DFT results

Crystal  System  Method  Nearest-neighbor distance from the molecule's C to surface Mo [Å]  Nearest-neighbor distance from the molecule's O to surface Mo [Å]  Maximum C-O bond elongation upon adsorption [%]  net QTAIM (Bader) charge of the adsorbed species [e]
bare Mo(110) slab  pivalic acid adsorbed, 1.12 nm² cell  r2SCAN+rVV10  2.17  2.15  20  -1.04